Computed values

α-cristobalite SiO2(101) with an F coverage of 4.9 nm⁻², etch step (*O)SiF3 + *Si-F → *O-*Si + SiF4(g) (SiF4 leaving, with a neighbour's F; once the site has reacted with 2 HF), 1.63 nm² cell by RPBE//r²SCAN+rVV10 (remark: r2SCAN+rVV10 missed its lab check on barriers; a lower path may exist) → kinetic barrier 3.19 eV, backward barrier from the adsorbed product state 0.71 eV
non-crystalline Ga-Zn oxide of metal composition Ga:Zn = 1:5, O vacancy (charge +1; the missing O was bonded to 4 Zn; nearest metals Zn at 1.8 Å, Zn at 1.9 Å, Zn at 2.0 Å, Zn at 2.4 Å and Zn at 3.1 Å) by HSE06 hybrid DFT (remark: not checked against measurements; a learned potential made the glass) → energy above the average of the two neighbouring charge states (positive values indicate a form that is never stable) 0.29 eV